Relaxed structures from a DFT study of O on Sn's site in free-standing monolayer SnO

They can include metastable forms and reference structures, such as a clean host or a free molecule. Learned potentials proposed many of the starting structures, and made any amorphous part.

A slab (O51Sn49, charge +1, net moment 1 μB), relaxed in HSE06:
100
Lattice="18.8887 0 0 0 18.8887 0 0 0 18" pbc="T T F"
Sn 1.825 1.97 7.723
Sn 1.9 17.039 7.727
Sn 9.529 1.789 7.834
Sn 13.117 1.968 7.843
Sn 2.024 5.628 7.824
Sn 5.763 5.613 7.819
Sn 9.389 5.748 7.842
Sn 13.362 13.181 7.846
Sn 13.269 16.858 7.807
Sn 17 17.138 7.781
Sn 5.75 1.711 7.854
Sn 16.912 5.703 7.888
Sn 13.029 5.856 7.853
Sn 1.966 9.329 7.902
Sn 17.097 9.322 7.862
Sn 5.603 9.529 7.859
Sn 13.23 9.542 7.862
Sn 9.308 9.655 7.855
Sn 1.827 13.193 7.915
Sn 17.22 13.224 7.886
Sn 9.394 13.259 7.859
Sn 5.495 13.355 7.898
Sn 9.54 16.861 7.868
Sn 5.691 17.028 7.901
Sn 16.777 2.117 8.089
O 18.744 2.361 8.519
O 16.61 0.182 8.659
O 3.777 1.693 8.927
O 5.763 3.587 8.946
O 9.472 3.747 8.897
O 13.01 3.941 8.936
O 0.059 5.59 8.907
O 5.727 7.555 8.898
O 9.308 7.751 8.934
O 11.251 9.663 8.928
O 17.177 11.223 8.943
O 11.401 13.174 8.873
O 1.729 15.265 8.882
O 15.172 16.901 8.936
O 3.634 17.179 8.934
O 13.254 18.821 8.869
O 7.701 1.731 9.011
O 2.044 3.728 8.963
O 3.954 5.565 9.019
O 14.916 5.809 8.967
O 15.197 9.41 8.984
O 1.889 11.247 9.013
O 5.488 11.483 9.005
O 15.409 13.24 9.021
O 7.392 13.355 8.966
O 17.284 15.278 8.982
O 11.458 16.829 9.032
O 7.624 16.919 8.985
O 9.594 18.733 8.995
O 1.636 0.136 9.105
O 11.362 1.842 9.098
O 14.905 2.096 9.135
O 7.577 5.634 9.079
O 11.164 5.846 9.106
O 2.026 7.41 9.072
O 17.02 7.449 9.13
O 13.084 7.736 9.083
O 0.096 9.253 9.059
O 3.813 9.403 9.132
O 7.411 9.631 9.075
O 13.387 11.381 9.093
O 9.32 11.503 9.141
O 9.485 15.022 9.135
O 13.365 14.971 9.067
O 5.503 15.253 9.137
O 0.086 17.405 9.106
O 16.777 3.922 9.208
O 3.585 13.349 9.154
O 5.755 18.798 9.199
O 0.075 13.19 9.265
O 0.43 18.631 9.717
Sn 3.888 3.652 10.124
Sn 7.625 3.684 10.14
Sn 0.046 3.784 10.073
Sn 15.047 18.874 10.074
Sn 3.818 0.015 10.249
Sn 11.231 3.846 10.176
Sn 14.831 3.998 10.24
Sn 0.077 7.405 10.209
Sn 3.908 7.462 10.201
Sn 7.507 7.642 10.161
Sn 15.045 7.615 10.208
Sn 11.184 7.761 10.178
Sn 0.056 11.182 10.238
Sn 3.717 11.341 10.248
Sn 15.287 11.31 10.168
Sn 11.327 11.429 10.175
Sn 7.405 11.488 10.217
Sn 11.44 14.983 10.198
Sn 7.538 15.121 10.227
Sn 15.279 15.102 10.164
Sn 3.627 15.251 10.207
Sn 7.715 18.789 10.218
Sn 11.434 18.783 10.164
Sn 0.061 15.137 10.277
